CdSiP2 (I-42d, No. 122) | r2SCAN+rVV10 | theoretical band-gap energy 1.53 eV; vs measured: band gap = 2.1 eV (single crystal)
cubic MoF6 | r2SCAN+D4 | theoretical band-gap energy 4.73 eV
Ga3SiCN3 (P3m1) | HSE06 | theoretical band-gap energy 3.52 eV
perovskite CaZrS3 (Pnma), start: r²SCAN | GW (G0W0@r2SCAN) | theoretical band-gap energy 2.28 eV
ZnY5S4 (I4/m, No. 87) | r²SCAN | theoretical band-gap energy 0.00 eV
KMgP (P4/nmm) | TASK | theoretical band-gap energy 3.58 eV
antiperovskite InHo3N | r2SCAN+rVV10 (remark: 4f levels left out) | theoretical band-gap energy 0.00 eV
SnMg2SiN4 (Pmn2_1, No. 31) | HSE06 | theoretical band-gap energy 3.06 eV
ZrCu2Sr2S5 (C2/m, No. 12) | r²SCAN | theoretical band-gap energy 0.29 eV
Al3Ba3N5 (P-1, No. 2) | DD-RSH-CAM with spin-orbit coupling | theoretical band-gap energy 3.27 eV
MnCa5O6 (C2/m, No. 12) | HSE06 | theoretical band-gap energy 4.41 eV
Ir2YP (Pnma, No. 62) | r²SCAN | theoretical band-gap energy 0.00 eV